Simulation summary

compound, space group, case, functional, remark, result
TiHf2NbC4, R3m, "(11-20)-oriented surface, slab thickness = 4.8 Å", HSEsol, -, computed band gap 0.0 eV
TaNbNi, Fmmm, -, r²SCAN, -, volume 16 Å³/atom
Ti2NbCo6Pt3, Pm, "copper incorporated on the platinum sublattice (next to 8 Co, 2 Nb and 2 Ti), 1 out of 6", HSE12s, -, density of states within about 0.4 eV of the Fermi level 0.446 states/eV per atom; spin polarisation near the Fermi level 12.39 %; net spin moment of the cell 16.67 μB; largest spin moment on one atom 2.343 μB
La2WN4, Fddd, -, r²SCAN+SOC, -, electron effective mass 0.44 m_e
Ta2W2O11, R-3m, -, HSE06+D3(BJ), -, computed smallest direct gap 4.295 eV
half-Heusler LiMgBi, -, -, r²SCAN, -, shear modulus (Hill average) 25.32 GPa; Young's modulus (Hill average) 61.14 GPa; elastic constant C11 62.91 GPa; elastic constant C12 20.78 GPa; elastic constant C44 28.63 GPa; Poisson's ratio (Hill average) 0.207
Mn3Fe5, R-3m, "(11-20)-oriented surface, slab thickness = 6.1 Å", PET-OMat-S (machine-learned potential), -, surface energy 2.7 J/m2
Ta5Cu, C2/m, "(110) surface, 9.6 Å film", PBEsol, -, surface energy 2.9 J/m2
SrTe3, P-421m, -, PBEsol, -, elastic Debye temperature 194.3 K
Nb24Te7Br, Cmmm, far configuration, PBEsol, doubtful, interaction energy of the pair (negative for attraction) 0.071 eV
Mg3Y3Pt2Al, P-62m, -, PBEsol, without LO-TO splitting, highest zone-center phonon 332 cm-1
CrMoF6, R-3, -, PBEsol, -, density of states within about 0.4 eV of the Fermi level 0.119 states/eV per atom; spin polarisation near the Fermi level 95.35 %; largest spin moment on one atom 2.699 μB